Calculated properties

When the aqueous cleavage of the Ga-As bond of Ga(OH)2(H2O)-AsH2 (a cluster model of GaAs) by HF2⁻ (3 further explicit waters, etchant at 1 mol/L, a path on which the metal first binds the new group) is calculated with ωB97M-V/SMD//B3LYP-D4 (remark: this method missed its lab check; includes the metal's uptake of water; the metal may hold too few waters), the electronic energy of the second reaction intermediate referenced to the free reactants (before bond cleavage, metal bearing a new non-water ligand) is -52.5 kJ mol⁻¹.